DFT results

When In2SeS [P21/m] is calculated with HSE06@PBE, the theoretical band gap is 1.31 eV.

We ran HSE03 on the (110) surface of CoSbO4 [Imma] (8.4 Å film) and found that its theoretical smallest direct gap is 2.720 eV.